Computed values

Q: What does HSE06 give for S_i migration in zinc-blende InP (path: the lowest for long-range travel, charge 0) (remark: the same calculation in r2SCAN missed its lab check)?
A: The lowest principal value of the saddle's elastic dipole less the ground state's orientation average (positive if it expands the crystal) is -3.3 eV, the middle principal value of the saddle's elastic dipole less the ground state's orientation average (positive if it expands the crystal) is 3.1 eV and the highest principal value of the saddle's elastic dipole less the ground state's orientation average (positive if it expands the crystal) is 3.8 eV.

Q: What does rev-vdW-DF2 give for a layer of atomic O on the Si-terminated MnP-type RhSi(011) surface (axes b < a < c, 5.1 O atoms/nm²) (remark: this method missed its lab check on pure metals; metastable, as a structure with a displaced host atom lies lower)?
A: The mean adsorption energy per O atom (O taken from gaseous H2O minus H2, negative if exothermic) is -0.15 eV.